[r²SCAN+D3(BJ)] Hf2NbS8Sn (P2/m, No. 10), ε_[001] = -2%, uniaxial: density of states within about 0.4 eV of the Fermi energy = 0.268 states/eV per atom, total energy per atom referenced to zero strain = 3.656 meV per atom, applied uniaxial stress (σ > 0 for tension) = -2.668 GPa
[MACE-MPA-0 (machine-learned potential)] C2Ga2Nb5Ti (Amm2, No. 38) (remark: without LO-TO splitting): top zone-centre optical mode = 486 cm-1